DFT results

At the r2SCAN meta-GGA level, an O atom (bonded to 3 Ga; 2.93 Å from the defect) at interstitial H (charge -1; as H on metal; nearest metals Ga at 1.6 Å, Zn at 1.8 Å, Ga at 2.9 Å, Ga at 3.2 Å and Zn at 3.2 Å) in amorphous Ga-Zn oxide (Ga:Zn = 2:1) (remark: such values missed their lab check; a learned potential made the glass; usually not the lowest form at this charge; includes a lasting rearrangement of the glass) shows a quadrupole coupling C_Q of ¹⁷O of 5.10 MHz and a field-gradient asymmetry η of 0.04.
At the GGA-PBEsol level, Te-doped polar orthorhombic Hf₀.₅Zr₀.₅O₂ (Pca2₁) with Te on 3.12% of cation sites (0 GPa, one Zr₁₆Hf₁₅TeO₆₄ quasirandom supercell, spatially uniform +P to −P switching, cross-plane oxygen motion through Pbcm) (remark: not checked against measurements) shows a switching barrier of 155.8 meV per formula unit, an energy of the reversed state relative to the start, with the dopants left in place of 0.4 meV per formula unit and a spontaneous polarization (half the charge switched along c) of 68.5 μC/cm².
At the PBE0-D3(BJ) level, the gas-phase reaction Ru(C2H5)Cp(CO)2 → RuHCp(CO)2 + C2H4 (remark: not checked against measurements) shows a reaction enthalpy at 298 K of 72.2 kJ/mol and a reaction entropy at 298 K and 1 bar of 156 J/(mol K).
At the r2SCAN meta-GGA level, F on O's site next to interstitial H in HfSiO4 (I41/amd) (charge 0, C1 symmetry, local vibrational mode: the 3rd highest of 4, mostly of atoms other than the defect's H and F, in a phonon gap) (remark: its lab check passed, but had no case like this) shows a harmonic wavenumber of 854 cm-1, a harmonic wavenumber (96-site cell, one k-point) of 852 cm-1 and a harmonic wavenumber (D in place of the defect's H) of 845 cm-1.
At the HSE06 on r2SCAN geometries level, an O atom (bonded to 3 Ga; 2.73 Å from the defect) at an O vacancy holding one H (charge -1; as H on metal; the missing O was bonded to 3 Ga; nearest metals Ga at 1.6 Å, Ga at 1.6 Å, Ga at 2.1 Å, Ga at 3.3 Å and Ga at 3.4 Å) in amorphous Ga2O3 (remark: such values missed their lab check; a learned potential made the glass; metals trap two of the electrons, and in HSE06 such forms are almost never as stable as charge +1) shows a quadrupole coupling C_Q of ¹⁷O of 5.69 MHz.
According to HSE06 on r2SCAN geometries, an O atom (bonded to 3 In and 1 Zn; 3.31 Å from the defect) at an O vacancy (charge 0; the missing O was bonded to 3 In and 1 Ga; nearest metals In at 1.7 Å, Ga at 1.7 Å, In at 2.6 Å, In at 2.8 Å and In at 3.5 Å) in a-InGaZnO (In:Ga:Zn = 3:1:1) (remark: such values missed their lab check; a learned potential made the glass) has a quadrupole coupling C_Q of ¹⁷O of 2.80 MHz.
At the r2SCAN with HSE06 band edges level, chromium in an interstitial position (Crᵢ) in tetragonal BaTiO₃ (#99) (remark: the perfect host is probably unstable at 0 K; a lower state may be missing; a further charge may be stable) shows a highest stable charge of 6 e and a lowest stable charge of 1 e.
At the harmonic transition-state theory on rev-vdW-DF2 level, the reaction CHCHCHCHCHO* → CHCHCHCHCO* + H* on Co(0001) (remark: this method missed its lab check on barriers) shows a log10 of the forward rate constant in s⁻¹ (200 °C) of 11.2, a log10 of the forward rate constant in s⁻¹ (300 °C) of 11.5, a log10 of the forward rate constant in s⁻¹ (400 °C) of 11.8 and a log10 of the backward rate constant in s⁻¹ (300 °C, per site at unit coverages) of 9.3.